Simulation summary

crystal; symmetry; functional; remark; computed band gap [eV]
B₆Nb₂V; R3̄m, no. 166; PBEsol; -; 0.0
VNbO4; Pmma; HISS; -; 1.9
AsCdNa; Pnma, no. 62; r²SCAN+rVV10; doubtful: the gap is so narrow that the bands may be crossed or inverted; 0.1
AsLa₈P₃Se₄; C2, no. 5; r2SCAN; -; 0.0
CrTiV₂; P4/mmm, no. 123; r²SCAN+rVV10; -; 0.0
Fe2PdMn2Co4; C2/m; HSE06; -; 0.0
Rb6TeSe5; P31m; HSE06; -; 1.8
BrCaCl₂Cs₂I; Cmcm, no. 63; HSE06; -; 5.3